Relaxed structures from a DFT study of these cases:
- an O vacancy with added 2 F near the interface of SiO2 on the polar faces of Al0.25Ga0.75N
- an O vacancy near the interface of SiO2 on the polar faces of Al0.25Ga0.75N

They can include metastable forms and reference structures, such as a clean host or a free molecule. Learned potentials proposed many of the starting structures, and made any amorphous part.

A periodic cell (Al20F2Ga59H6N75O72Si33, charge +2), relaxed in HSE06:
267
Lattice="11.4786 0 0 -0.4415 11.4701 0 0.8757 -0.6175 24.9292" pbc="T T T"
N 8.496 7.169 0.508
N 2.305 8.828 0.467
N 4.627 11.054 0.606
N 9.407 4.149 0.709
N 3.297 5.709 0.739
N 0.164 6.438 0.727
N 5.424 7.926 0.705
N 6.241 4.885 0.766
N 1.885 0.407 0.891
N 7.226 1.898 0.895
N 1.037 3.387 0.873
N 10.758 9.553 0.866
N 7.786 10.312 0.874
N 10.374 1.127 0.955
N 4.135 2.688 0.975
Ga 10.295 7.703 1.239
Ga 4.096 9.291 1.218
Ga 3.748 0.839 1.309
Ga 11.157 4.692 1.348
Ga 8.031 5.399 1.253
Ga 1.925 7.026 1.272
Ga 7.221 8.501 1.312
Al 1.056 10.056 1.284
Ga 6.795 0.075 1.354
Ga 9.016 2.386 1.415
Ga 2.79 3.969 1.434
Al 5.022 6.167 1.382
Al 9.492 10.847 1.444
Al 0.596 1.648 1.468
Ga 5.911 3.165 1.511
N 10.277 7.716 3.229
N 4.108 9.221 3.233
N 1.105 9.978 3.214
N 6.775 0.082 3.319
N 3.726 0.851 3.298
N 0.629 1.642 3.341
N 11.173 4.688 3.305
N 8.04 5.445 3.252
N 5.009 6.215 3.29
N 1.975 7.009 3.272
N 7.163 8.475 3.27
N 9.449 10.79 3.327
N 8.977 2.402 3.37
N 5.911 3.203 3.433
N 2.81 3.995 3.379
Ga 1.951 0.321 3.869
Ga 10.327 1.119 3.924
Ga 4.121 2.648 3.934
Ga 1.033 3.435 3.946
Ga 9.393 4.21 3.92
Al 6.326 4.979 3.914
Al 3.266 5.749 3.907
Ga 0.17 6.481 3.871
Ga 8.517 7.215 3.892
Al 5.425 7.984 3.86
Al 2.386 8.755 3.882
Ga 10.788 9.495 3.857
Ga 7.664 10.263 3.901
Ga 4.57 11.012 3.904
Ga 7.213 1.866 3.957
N 1.934 0.339 5.831
N 6.336 4.981 5.823
N 3.24 5.758 5.822
N 5.416 8.023 5.783
N 2.402 8.739 5.823
N 10.778 9.511 5.819
N 10.319 1.111 5.881
N 7.191 1.836 5.911
N 4.111 2.643 5.892
N 0.999 3.444 5.894
N 9.443 4.213 5.882
N 0.19 6.452 5.862
N 8.527 7.236 5.859
N 7.626 10.299 5.874
N 4.586 11.004 5.886
Al 6.758 0.07 6.436
Ga 8.983 2.403 6.428
Ga 5.894 3.197 6.435
Ga 2.789 3.963 6.434
Al 11.183 4.702 6.441
Al 1.931 6.983 6.415
Ga 10.305 7.741 6.445
Al 4.141 9.247 6.438
Ga 1.056 10.032 6.446
Ga 9.431 10.772 6.428
Ga 3.692 0.833 6.464
Ga 0.62 1.621 6.459
Ga 8.089 5.459 6.522
Ga 5.018 6.25 6.492
Ga 7.176 8.495 6.478
N 6.736 0.081 8.343
N 11.181 4.674 8.339
N 1.939 6.963 8.334
N 3.654 0.881 8.444
N 0.64 1.588 8.43
N 8.96 2.388 8.378
N 5.853 3.244 8.406
N 2.828 3.925 8.387
N 10.276 7.772 8.404
N 4.179 9.221 8.363
N 1.064 10.104 8.433
N 9.432 10.762 8.385
N 8.055 5.425 8.503
N 5.075 6.242 8.507
N 7.137 8.464 8.457
Ga 10.293 1.098 8.926
Ga 7.176 1.892 8.882
Al 4.125 2.663 8.905
Ga 0.123 6.477 8.915
Ga 2.382 8.77 8.905
Ga 7.641 10.267 8.943
Ga 1.047 3.416 8.98
Ga 9.435 4.15 9.041
Ga 3.291 5.692 9.015
Ga 4.535 11.027 8.999
Al 1.938 0.373 9.052
Al 6.33 4.949 9.135
Ga 8.52 7.236 9.1
Al 5.428 8.006 9.144
Ga 10.782 9.529 9.054
N 10.318 1.104 10.835
N 6.809 1.826 10.777
N 4.1 2.708 10.759
N 0.175 6.547 10.847
N 2.352 8.713 10.845
N 1.039 3.37 10.93
N 7.656 10.306 10.874
N 9.543 4.099 10.972
N 3.226 5.742 11.019
N 4.457 10.996 11.001
N 1.947 0.423 11.094
N 6.341 4.926 11.12
Al 1.9 6.983 11.15
N 8.542 7.24 11.051
N 10.817 9.588 11.074
N 5.355 8.091 11.159
Ga 9.398 10.822 11.408
Ga 6.705 0.031 11.498
Ga 3.791 0.997 11.526
Al 0.559 1.643 11.476
Ga 11.291 4.785 11.508
Ga 1.169 10.041 11.618
Ga 5.787 3.161 11.701
Ga 2.764 3.949 11.654
Ga 8.199 5.398 11.678
Ga 7.23 8.542 11.692
Al 3.92 9.315 11.677
Ga 4.995 6.244 11.817
Ga 10.329 7.758 11.755
Al 9.565 2.471 11.87
F 8.182 2.274 12.769
O 11.008 1.908 13.026
O 5.042 2.024 13.051
O 2.672 9.725 13.113
H 2.859 3.717 13.161
O 6.887 -0.094 13.254
O 11.45 5.162 13.264
H 10.554 7.837 13.274
O 8.764 5.255 13.371
O 7.666 9.005 13.415
O 5.029 6.044 13.631
O 9.49 -0.236 13.741
F 0.539 -0.239 13.849
Si 7.497 10.472 14.038
Si 10.767 0.715 14.154
Si 10.142 5.189 14.196
O 3.326 7.702 14.603
Si 5.184 2.292 14.681
Si 3.012 9.271 14.7
O 6.344 3.441 14.793
O 4.384 10.07 14.915
O 10.147 3.797 15.033
Si 4.18 6.366 14.97
O 3.702 2.709 15.164
O 3.035 5.235 15.209
O 10.178 6.418 15.259
O 6.915 10.506 15.545
O 5.611 1.025 15.556
O 10.842 1.356 15.595
O 1.164 3.302 15.673
Si 2.703 3.786 15.842
O 1.899 9.512 15.835
O 7.783 5.568 15.886
Si 5.364 10.928 15.872
Si 11.104 2.947 16.001
Si 7.113 4.079 16.087
O 5.067 6.581 16.34
Si 8.985 6.617 16.322
O 8.699 8.22 16.5
O 8.131 2.999 16.72
O 10.941 9.646 16.65
O 5.932 4.281 17.172
Si 0.983 9.373 17.189
O 2.975 3.834 17.4
Si 9.498 9.357 17.36
O 4.895 10.577 17.359
O 10.601 3.123 17.527
O 8.618 10.698 17.61
Si 5.592 5.777 17.691
O 9.47 6.14 17.783
O 1.08 7.919 17.932
Si 9.057 2.964 18.063
O 1.449 10.525 18.243
O 6.928 6.283 18.503
O 4.387 5.658 18.743
O 8.926 1.561 18.816
Si 3.137 4.623 18.782
Si 5.392 -0.46 18.924
Si 8.495 0.018 18.937
O 9.897 8.89 18.855
O 1.83 5.538 19.022
Si 8.421 5.756 18.958
O 4.51 0.887 19.134
O 8.549 4.137 19.067
O 6.924 -0.072 19.153
Si 1.385 7.065 19.308
Si 1.705 -0.378 19.769
O 3.418 3.424 19.807
O 4.475 9.721 19.8
O 2.112 1.175 19.954
O 2.61 7.822 20.03
Si 3.596 1.847 20.089
Si 9.969 9.826 20.19
O 8.684 10.782 20.248
O 11.216 10.839 20.192
O 8.908 6.464 20.314
O 11.575 6.896 20.294
Si 3.289 9.109 20.731
O 2.179 10.279 20.817
Si 10.183 7.117 21.077
O 10.021 8.708 21.332
O 4.331 1.885 21.521
O 5.804 -0.244 22.102
O 3.649 8.663 22.256
Si 5.247 1.16 22.612
O 10.103 6.459 22.585
O 5.367 4.207 23.241
O 6.152 8.633 23.184
O 11.485 4.275 23.312
O 1.573 7.302 23.268
O 6.43 1.944 23.4
O 10.206 1.912 23.412
O 8.789 4.105 23.417
O 2.766 4.691 23.369
O 7.401 6.249 23.418
O 1.555 0.869 23.538
Ga 6.031 10.372 23.529
O 8.214 -0.568 23.611
O 4.677 6.615 23.57
O 8.732 8.321 23.602
Si 2.714 8.37 23.565
Ga 7.024 3.717 23.733
Ga 1.205 5.563 23.692
Si 8.957 6.735 23.695
O 2.017 9.85 23.709
O 10.347 10.336 23.669
O 4.139 0.638 23.758
Si 10.217 3.457 23.816
Ga 11.287 0.584 23.893
Si 4.214 5.076 23.861
Si 6.154 7.231 23.854
Si 8.871 9.845 24.031
Si 2.726 -0.066 24.057
H 8.065 1.252 24.799
H 1.94 2.75 24.778
H 11.578 9.037 24.776
H 5.114 2.111 24.891
